Calculated properties

Crystal & Case & Functional & Remark & Removal energy of the most easily removed site found, with surface species providing any ligands [eV] \\
\hline
Si(111) slab with I surface coverage of 3.9 atoms per square nanometre, built from the bare (2×2) surface with adatoms and rest atoms & removal of one surface atom as SiI2(g), 1.53 nm² cell & r2SCAN+rVV10 & not checked against measurements; a rebuilt layer, which a real surface needn't reach; an upper bound & 4.67 \\